{"compound": "SiH3SiHSiH3(ads) on Si-terminated t-MoSi2(112) (O precoverage = 12.1 nm⁻²)", "system": "1.24 nm² of surface per periodic cell", "method": "RPBE//rev-vdW-DF2", "remark": "the same calculation in rev-vdW-DF2 missed its lab check on clean surfaces; the surface itself rearranges; the layer has a lower arrangement that the search missed; may include a further rebuilding of the surface", "formation energy (against SiH4(g) and H2(g)) [eV]": 0.67, "change in adsorption energy from the clean surface (positive if weaker) [eV]": 0.95}
{"compound": "interstitial O in amorphous In-Ga-Zn-O with an In:Ga:Zn atomic ratio of 1:1:2", "system": "at a site where it rests at charge 0 as a peroxide ion, with O bonded to Zn at 1.96 Å, In at 2.16 Å, and O bonded to Zn at 2.00 Å, Zn at 2.25 Å, Fermi level at the conduction band minimum, against ½O2", "method": "r²SCAN", "remark": "a learned potential made the glass; not checked against measurements, and a related check on crystals missed; a single hole may be bound too weakly; one site in one model", "formation energy (charge -1) [eV]": 0.28}
{"compound": "CH3CH(CH3)O adsorbed on C49 TiSi2(021) with Si termination (a < c < b setting)", "method": "RPBE//rev-vdW-DF2", "remark": "the same calculation in rev-vdW-DF2 missed its lab check", "formation energy (against CH4(g), H2O(g) and H2(g)) [eV]": 1.81}
{"compound": "CuOCp adsorbed on Cu(111)", "method": "optB88-vdW//rev-vdW-DF2", "remark": "the same calculation in rev-vdW-DF2 missed its lab check", "formation energy (against Cu(s), CH4(g), H2O(g) and H2(g)) [eV]": 6.29}
{"compound": "F interstitial in amorphous In-Zn-O (In:Zn = 1:2)", "system": "fluoride when the charge is -1, F bridging Zn, Zn and In at 1.98, 2.03 and 2.22 Å respectively, Fermi level at the CB minimum, μ_F taken from ½F2", "method": "HSE06", "remark": "a learned potential made the glass; not checked against measurements; one site in one model", "formation energy (charge -1) [eV]": -2.87}
{"compound": "AlCl3I on the Al-terminated (110) surface of Al3Ti", "method": "RPBE//rev-vdW-DF2", "remark": "the same calculation in rev-vdW-DF2 missed its lab check; some starts fell apart, so it may be short-lived", "formation energy (against Al(s), HCl(g), HI(g) and H2(g)) [eV]": -4.67}
{"compound": "cyclo-C(CCH2)CCHCHCH adsorbed on the Ni/Si-terminated NiSi(111) surface", "method": "r²SCAN+rVV10//rev-vdW-DF2", "remark": "the same calculation in rev-vdW-DF2 missed its lab check", "formation energy (against CH4(g) and H2(g)) [eV]": 8.24}
{"compound": "P2 on the Al/Sc-terminated (111) surface of Al3Sc", "method": "r²SCAN+rVV10//rev-vdW-DF2", "remark": "the same calculation in rev-vdW-DF2 missed its lab check", "formation energy (against PH3(g) and H2(g)) [eV]": -1.99}
{"compound": "substitutional nitrogen impurity (N_O) in an amorphous oxide of In and Zn in the atomic ratio 2:1", "system": "where the host O had bonds of 1.90 Å to Zn and 2.05 and 2.08 Å to In, Fermi level at the bottom of the conduction band, with respect to 1/2 N2 and 1/2 O2", "method": "HSE06 (relaxed in HSE06)", "remark": "a learned potential made the glass; not checked against measurements, and a related check on crystals missed; one site in one model; includes a lasting rearrangement of the glass", "formation energy (charge -1) [eV]": 3.82}
{"compound": "HCOO on (111)-oriented iridium with a preadsorbed MeCp density of 1.9 × 10¹⁴ cm⁻²", "system": "1.61 nm² of surface per periodic cell", "method": "optB88-vdW//rev-vdW-DF2", "remark": "the same calculation in rev-vdW-DF2 missed its lab check on clean surfaces", "formation energy (against H2O(g), CH4(g) and H2(g)) [eV]": 1.00}
{"compound": "IrO2", "space_group": "P42/mnm", "system": "neutral Ir vacancy", "method": "optB86b-vdW on r²SCAN geometries", "remark": "not checked against measurements", "formation energy (against bulk Ir) [eV]": 3.08}
{"compound": "MoI on the Si-terminated (110) surface of Mo3Si", "method": "RPBE//rev-vdW-DF2", "remark": "the same calculation in rev-vdW-DF2 missed its lab check", "formation energy (against Mo(s), HI(g) and H2(g)) [eV]": -0.79}
{"compound": "adsorption complex of cyclo[CH(SiI)CHCHCHCH] on the (011) plane of MnP-type RhSi terminated by Si atoms (b the shortest axis, c the longest)", "method": "r²SCAN+rVV10//rev-vdW-DF2", "remark": "the same calculation in rev-vdW-DF2 missed its lab check", "formation energy (against HI(g), SiH4(g), CH4(g) and H2(g)) [eV]": 3.26}
{"compound": "O-site N dopant in low-density a-InGaZnO4 (5.53 g/cc)", "system": "O site with d(O–Ga) = 1.90 Å, d(O–Zn) = 2.02, 2.12 Å and d(O–In) = 2.11 Å in the defect-free cell, εF at CBM, μ = ½E(N2) and ½E(O2)", "method": "r²SCAN", "remark": "a learned potential made the glass; not checked against measurements, and a related check on crystals missed; one site in one model", "formation energy (charge +1) [eV]": 5.34, "formation energy (charge -1) [eV]": 3.83}
{"compound": "(N2)_i in amorphous In–Ga–Zn–O (In:Ga:Zn = 1:1:4)", "system": "at a void-edge site hosting molecular N2 at q = 0, one N coordinated to Zn at 2.44 Å, the other not metal-coordinated, EF = EC, N2 gas reference", "method": "HSE06", "remark": "a learned potential made the glass; not checked against measurements; without dispersion; one site in one model", "formation energy (charge 0) [eV]": 1.74}
{"compound": "substitutional nitrogen impurity (N_O) in an amorphous oxide of In and Zn in the atomic ratio 1:3", "system": "substituting for O that had Zn neighbors at 1.98, 2.03 and 2.04 Å and one In at 2.06 Å, Fermi energy at the conduction band edge, with respect to ½N2 and ½O2", "method": "r²SCAN", "remark": "a learned potential made the glass; not checked against measurements, and a related check on crystals missed; a single hole may be bound too weakly; one site in one model", "formation energy (charge 0) [eV]": 4.60}
{"compound": "Co(CH3NC(CH3)NCH2) adsorbed on Co/Si-terminated CoSi(100)", "method": "RPBE//rev-vdW-DF2", "remark": "the same calculation in rev-vdW-DF2 missed its lab check", "formation energy (against Co(s), CH4(g), NH3(g) and H2(g)) [eV]": 5.79}
{"compound": "Zn_Al defect near the interface between amorphous Al2O3 and the amorphous InGaZn4O7 beneath it", "system": "0.4 Å into the amorphous InGaZn4O7 from interface 1, at a site bonded to 5 O, Fermi level at the VBM of amorphous InGaZn4O7, against hcp Zn and fcc Al", "method": "HISS", "remark": "one site in one model; a hybrid's energy for a metal is a doubtful reference; not checked against measurements", "formation energy (charge 0) [eV]": 5.86, "formation energy (charge -1) [eV]": 6.91}
{"compound": "CH3CHC adsorbed on the Co(0001) surface", "method": "r²SCAN+rVV10//rev-vdW-DF2", "remark": "the same calculation in rev-vdW-DF2 missed its lab check", "formation energy (against CH4(g) and H2(g)) [eV]": 3.01}
{"compound": "an O vacancy near the interface of SiO2 on the polar faces of GaN", "system": "3.6 Å into the amorphous SiO2 from interface 1, the Ga face, (0001), of GaN against SiO2, at a site bonded to 2 Si, Fermi level at the VBM of GaN, against O2 molecules", "method": "r²SCAN", "remark": "one site in one model; a nearby site is lower; a lower state of another sort isn't counted; not converged with the cell's size; not checked against measurements", "formation energy (charge +2) [eV]": 2.69}
{"compound": "single N2 molecule in an interstitial position in amorphous 2:1 Ga-Zn oxide", "system": "at the edge of a void, where it stays intact as N2 at net charge 0, neither N attached to a metal, electron chemical potential at the CBM, N2 gas reservoir", "method": "HSE06 (relaxed in HSE06)", "remark": "a learned potential made the glass; not checked against measurements; without dispersion; one site in one model", "formation energy (charge 0) [eV]": 0.54}
{"compound": "SiI3/TiSi(210) adsorption system (Si-terminated surface, crystal axes chosen so that b < c < a)", "method": "optB88-vdW//rev-vdW-DF2", "remark": "the same calculation in rev-vdW-DF2 missed its lab check; an adsorbate has partly split; some starts fell apart, so it may be short-lived", "formation energy (against HI(g), SiH4(g) and H2(g)) [eV]": -4.40}
{"compound": "SiI2OC(CH3)(CHC(CH3)(O))/IrSi(011) (Si-terminated, cell axes b < a < c)", "method": "rev-vdW-DF2", "remark": "this method missed its lab check", "formation energy (against CH4(g), H2O(g), SiH4(g), HI(g) and H2(g)) [eV]": -0.01}
{"compound": "CH3N(CH2)CH2 on the Al/Ir-terminated (110) surface of IrAl", "method": "r²SCAN+rVV10//rev-vdW-DF2", "remark": "the same calculation in rev-vdW-DF2 missed its lab check", "formation energy (against CH4(g), NH3(g) and H2(g)) [eV]": 2.18}